Computed values

Compound & Space group & Method & Shear modulus (Hill average) [GPa] & Young's modulus (Hill average) [GPa] & Elastic constant C11 [GPa] & Elastic constant C12 [GPa] & Elastic constant C13 [GPa] & Elastic constant C33 [GPa] \\
\hline
SnIrCa & P4/nmm & MACE-MPA-0 (machine-learned potential) & 25.09 & 64.41 & 93.29 & 20.81 & 35.28 & 77.22 \\